DFT results

Q: What does WC give for CrCo2Ge in P4/mmm (at 6 GPa) (remark: doubtful: the smearing may have much effect on the result)?
A: The net magnetic moment μ is 0.99 μB/atom.

Task: estimate the DFT-PBEsol result for Cu3BiS4 in P-43m, #215.
Answer: volume per atom 19.8 Å³ per atom

Q: What does DFT-HSE06 give for MoP2 in Cmc2_1, #36 ((001)-plane biaxial strain: +1.6%)?
A: The DOS within ~0.2 eV of E_F is 0.129 states/eV per atom, the ΔE vs. the undeformed cell is 9.564 meV/atom and the average in-plane stress (tensile positive) is 6.451 GPa.

Task: estimate the r2SCAN+rVV10 result for CuGa2S4 in P-3m1, #164.
Answer: volume per atom 19.6 Å³ per atom

Q: What does PBEsol+SOC give for MnTiF6 in Fm-3m, #225?
A: The max. atomic spin moment m_s is 4.517 Bohr magnetons and the largest single-atom μ_orb (magnitude) is 0.000 Bohr magnetons.

Q: What does DFT-HSE06 give for LuNi2TaO6 in R3, #146?
A: The Debye temperature derived from elastic moduli is 455.1 K.

Q: What does DFT-PBEsol give for Ta2Co3Ag2 in R3m, #160?
A: The E_form is 0.34 eV atom⁻¹.

Task: estimate the DFT-r2SCAN result for Ag4Tl4S6TeSe in P1, #1 (uniaxial strain ∥ [001]: +1.2%).
Answer: volume per atom 27.2 Å³ per atom